First-principles data

Crystal; Symmetry; Theory; Calculated band gap [eV]
HfP2S6; #84; HSE06 hybrid DFT; 2.8